Computed values

[DFT-r2SCAN] Mn2IrCo2PtGa2 in P-4m2, neutral Ga-on-Mn antisite (Ga_Mn), relative to the pure elements, supercell of 32 atoms: E_form = 0.33 eV
[HISS+SOC] Bi2Sb2Se3Te3 in P2/m, sheet, 2 layers: theoretical smallest valence-to-conduction band gap at the same k-point = 0.284 eV